Simulation summary

According to DFT (PBE), Br8FNTl12 (space group P4/m) ([001], [100] shear strain component = +4.5%) has a harmonic average of the effective mass of holes over crystal directions of 0.458 m₀, a ΔE vs. the undeformed cell of 1.288 meV per atom and a shear stress of 0.252 GPa.